| compound | space group | measured | functional | result |
|---|---|---|---|---|
| NaSr2O5P | I4/mcm | - | r²SCAN | crystal density 4.04 g/cm³; decomposition energy ΔE_d (compound minus competing phases) 77 meV atom⁻¹; E_coh 5.28 eV/atom |
| NbNF | P4/mmm | - | r²SCAN+rVV10 | crystal density 5.78 g/cm³; decomposition energy ΔE_d (compound minus competing phases) 41 meV atom⁻¹; E_coh 6.25 eV/atom; DOS(E_F) 0.34 per eV per atom |
| Ba16OSe15 | Im-3m | - | HSE06 | crystal density 4.96 g/cm³; decomposition energy ΔE_d (compound minus competing phases) 39 meV atom⁻¹ |
| Cu3O4 | C2/m | - | r²SCAN+U | crystal density 5.82 g/cm³; decomposition energy ΔE_d (compound minus competing phases) 131 meV atom⁻¹; DOS(E_F) 0.16 per eV per atom |
| In7Bi4TlS18 | Pm | - | r²SCAN | crystal density 5.46 g/cm³; decomposition energy ΔE_d (compound minus competing phases) 28 meV atom⁻¹; E_coh 3.30 eV/atom |
| SnCuCaLiS4 | I-4 | - | r²SCAN+rVV10 | crystal density 3.45 g/cm³; decomposition energy ΔE_d (compound minus competing phases) 82 meV atom⁻¹; E_coh 4.07 eV/atom |
| V2SnCS2 | P-3m1 | - | r²SCAN | crystal density 5.39 g/cm³; decomposition energy ΔE_d (compound minus competing phases) 232 meV atom⁻¹; E_coh 5.00 eV/atom; DOS(E_F) 0.49 per eV per atom |
| In3Sn2Te6 | R-3m | - | r²SCAN+rVV10 | crystal density 6.52 g/cm³; decomposition energy ΔE_d (compound minus competing phases) 22 meV atom⁻¹; E_coh 3.07 eV/atom; DOS(E_F) 0.30 per eV per atom |
| Ta8W11SnBi | P4mm | - | r²SCAN | crystal density 16.86 g/cm³; E_coh 7.53 eV/atom; DOS(E_F) 0.45 per eV per atom |
| Mn4InAl5 | P4/nmm | - | r²SCAN | crystal density 4.95 g/cm³; E_coh 3.54 eV/atom; DOS(E_F) 0.417 per eV per atom |
| Sn7HfMg7GeF48 | P1 | - | r²SCAN | crystal density 4.08 g/cm³; decomposition energy ΔE_d (compound minus competing phases) 23 meV atom⁻¹; E_coh 4.54 eV/atom |
| Mg3Cs2S4 | Ibam | - | r²SCAN+rVV10 | crystal density 3.13 g/cm³; decomposition energy ΔE_d (compound minus competing phases) -25 meV atom⁻¹; E_coh 3.79 eV/atom |
| Ni17La7 | I-42m | - | r²SCAN | crystal density 8.70 g/cm³; E_coh 4.67 eV/atom; DOS(E_F) 0.703 per eV per atom |
| Sr2YPaO6 | P21/c | - | r²SCAN | crystal density 6.31 g/cm³; decomposition energy ΔE_d (compound minus competing phases) -27 meV atom⁻¹; E_coh 6.76 eV/atom |
| MnScP | Pnma | - | r²SCAN | crystal density 4.73 g/cm³; decomposition energy ΔE_d (compound minus competing phases) 26 meV atom⁻¹; E_coh 4.65 eV/atom; DOS(E_F) 0.26 per eV per atom |
| Mg4Bi2O9 | P-3c1 | - | GGA-PBEsol | crystal density 6.32 g/cm³; decomposition energy ΔE_d (compound minus competing phases) 5 meV atom⁻¹ |
| Y2Ba3O6 | I4/mmm | - | r²SCAN | crystal density 5.54 g/cm³; decomposition energy ΔE_d (compound minus competing phases) 48 meV atom⁻¹; E_coh 6.09 eV/atom |
| V7SiO20 | P-1 | - | r²SCAN+U | crystal density 2.87 g/cm³; decomposition energy ΔE_d (compound minus competing phases) 92 meV atom⁻¹ |
| pure-silica zeolite A (SiO2) | - | SiO2 (phase not stated): density = 2.65 g/cm³ (crystalline), cohesive energy = 6.41 eV per atom | r²SCAN | crystal density 1.42 g/cm³; decomposition energy ΔE_d (compound minus competing phases) 25 meV atom⁻¹; E_coh 6.45 eV/atom |
| NaMoO3F | P21/m | - | r²SCAN | crystal density 3.83 g/cm³; decomposition energy ΔE_d (compound minus competing phases) -5 meV atom⁻¹; E_coh 5.07 eV/atom |
| W12In11MnO48 | Cmmm | - | r²SCAN+U | crystal density 8.23 g/cm³; decomposition energy ΔE_d (compound minus competing phases) 15 meV atom⁻¹ |
| Pb3SnTe4 | Pm-3m | - | r²SCAN+rVV10 | crystal density 7.72 g/cm³; decomposition energy ΔE_d (compound minus competing phases) 5 meV atom⁻¹; E_coh 3.28 eV/atom |
| Pd13MgCa2Si2 | P4mm | - | r²SCAN | crystal density 8.87 g/cm³; decomposition energy ΔE_d (compound minus competing phases) 40 meV atom⁻¹; E_coh 4.40 eV/atom; DOS(E_F) 0.42 per eV per atom |
| ScAuO2 | P6_3/mmc | - | r²SCAN | crystal density 8.24 g/cm³; decomposition energy ΔE_d (compound minus competing phases) 15 meV atom⁻¹; E_coh 5.69 eV/atom |
| MnFe6Co4Al | Pmm2 | - | r²SCAN | crystal density 7.65 g/cm³; decomposition energy ΔE_d (compound minus competing phases) 26 meV atom⁻¹; E_coh 4.68 eV/atom; DOS(E_F) 0.30 per eV per atom |
| Al2BiPbO5F | P4/m | - | r²SCAN | crystal density 7.10 g/cm³; decomposition energy ΔE_d (compound minus competing phases) 101 meV atom⁻¹; E_coh 5.14 eV/atom |
| Sn15CsTe15I | P1 | - | r²SCAN+rVV10 | crystal density 6.15 g/cm³; decomposition energy ΔE_d (compound minus competing phases) 52 meV atom⁻¹; E_coh 3.19 eV/atom |
| AgCa15Ge16N32 | I-4 | - | r²SCAN | crystal density 4.57 g/cm³; decomposition energy ΔE_d (compound minus competing phases) 38 meV atom⁻¹; E_coh 4.62 eV/atom |
| Hf6Pd16Al7 | Fm-3m | - | r²SCAN | crystal density 10.67 g/cm³; decomposition energy ΔE_d (compound minus competing phases) -1 meV atom⁻¹; E_coh 5.31 eV/atom; DOS(E_F) 0.47 per eV per atom |
| AgMg5 | P-6m2 | - | r²SCAN | crystal density 3.00 g/cm³; decomposition energy ΔE_d (compound minus competing phases) 58 meV atom⁻¹; E_coh 1.94 eV/atom; DOS(E_F) 0.26 per eV per atom |
| InCsS2 | C2/c | - | r²SCAN+rVV10 | crystal density 4.11 g/cm³; decomposition energy ΔE_d (compound minus competing phases) -62 meV atom⁻¹; E_coh 3.61 eV/atom |
| InZnBiOF6 | P2_1/c | - | r²SCAN+rVV10 | crystal density 6.58 g/cm³; decomposition energy ΔE_d (compound minus competing phases) 68 meV atom⁻¹; E_coh 4.00 eV/atom |